Within r²SCAN, ScAsO₄ [P2₁/c, No. 14] is found to have an As-site bond length averaged over the 6 nearest neighbours of 1.852 Å. RbNaCdTe2 [I-4m2] was studied in PBEsol, where its harmonic average of the effective mass of holes over crystal directions equals 0.304 m0, its G_Hill equals 8.37 GPa, its E_VRH equals 21.83 GPa, its elastic constant C11 equals 39.21 GPa and its elastic constant C12 equals 9.59 GPa. K2NaH3F6 [C2/m] was studied in r²SCAN, where its direction-averaged optical dielectric constant equals 1.693 and its static refractive index n(0) averaged over directions equals 1.301. LuHAt2 [P63/mmc] was studied in HSE06+D3, where its calculated smallest direct gap equals 3.616 eV.